OsAlMn<sub>2</sub>O<sub>6</sub> (R3) by r²SCAN+U => maximum atomic magnetic moment μ<sub>max</sub> 4.06 Bohr magnetons, net magnetization 0.77 T, energy gain of the FM state over the most stable alternative spin configuration 37 meV per magnetic atom